Calculated properties

When the GaP(100) [F-43m]/ZnS(100) [F-43m] interface, lattice match 2 is calculated with HSE06 (remark: this method missed its lab check), the conduction band offset (GaP relative to ZnS) is -0.48 eV.
When the ZnTe(110) [F-43m]/InP(110) [F-43m] interface is calculated with r2SCAN+rVV10 with dielectric-dependent hybrid r2SCAN band edges (remark: this method missed its lab check), the conduction band offset (ZnTe relative to InP) is 0.98 eV.
When the CdSe(110) [F-43m]/AlSb(110) [F-43m] interface is calculated with r2SCAN+rVV10 with HSE06 band edges (remark: this method missed its lab check), the conduction band offset (CdSe relative to AlSb) is -1.28 eV.
When the InAs(100) [F-43m]/CdSe(100) [F-43m] interface, lattice match 3 is calculated with r2SCAN+rVV10 with HSE06 band edges (remark: this method missed its lab check), the conduction band offset (InAs relative to CdSe) is -0.56 eV.
We ran HSE06 on the AlSb(110) [F-43m]/GaSb(110) [F-43m] interface (remark: this method missed its lab check) and found that its conduction band offset (AlSb relative to GaSb) is 0.51 eV. Measurements on the interface of GaSb with AlSb find a conduction band offset of 0.51 eV (in size, (100) face, AlSb on GaSb(100), photoemission).
When I-42d CuGaTe2(110) on F-43m GaSb(110) is calculated with r2SCAN+rVV10 with HSE06 band edges (remark: this method missed its lab check), the conduction band offset (CuGaTe2 relative to GaSb) is 0.23 eV.
When the InAs(100) [F-43m]/InP(100) [F-43m] interface, lattice match 2 is calculated with HSE06 (remark: this method missed its lab check), the conduction band offset (InAs relative to InP) is -0.71 eV. As measured, the interface of InP with InAs has a conduction band offset of 0.5 eV (InP's edge is the higher).
We ran r2SCAN+rVV10 with HSE06 band edges on the InAs(110) [F-43m]/AlSb(110) [F-43m] interface (remark: this method missed its lab check) and found that its conduction band offset (InAs relative to AlSb) is -1.42 eV. In the lab, the interface of AlSb with InAs shows a conduction band offset of 1.36 eV (in size, 298 K).